First-principles data

Zn replacing Ni in L12 trinickel silicide (1 in 24) was studied in HSE, where its density of states within about 0.4 eV of the Fermi level equals 0.228 states/eV per atom. Within GGA-PBEsol, W3S7O2 (Cmmm) is found to have a density of states within about 0.4 eV of the Fermi level of 0.552 states/eV per atom. ordered LuSe0.5S0.5 (P4/mmm) was studied in vdW-DF-cx, where its density of states within about 0.4 eV of the Fermi level equals 0.404 states/eV per atom and its energy of mixing from LuS and LuSe in the Fm-3m structure equals 32.67 meV/atom. Within r²SCAN, the neutral N self-interstitial in Sc2TiZnN (P4/mmm) (30-atom cell) is found to have a density of states within about 0.4 eV of the Fermi level of 0.464 states/eV per atom.